Calculated properties

Formula, Symmetry, Theory, Result
tetragonal AuIrY₂, P4/mmm, DFT-r2SCAN, lightness in the CIE L*a*b* color space 69; CIELAB a* 2; color parameter b* 6; C* 7
monoclinic Cu₂Rh₄Sr₃, C2/m, DFT-r2SCAN, elastic stiffness constant C44 41.2 GPa; elastic stiffness constant C55 22.2 GPa; elastic stiffness constant C66 20.1 GPa; elastic stiffness constant C15 -13.7 GPa; elastic stiffness constant C25 12.6 GPa; elastic stiffness constant C35 18.4 GPa
monoclinic Ag₂Ba₂CaCuF₁₄, C2/c, r²SCAN+U, energy above the hull (EAH) 26 meV atom⁻¹; density 5.02 g/cc
tetragonal BaO₁₂P₄Tl₂, I4̄, DFT-r2SCAN, elastic stiffness constant C16 -2.6 GPa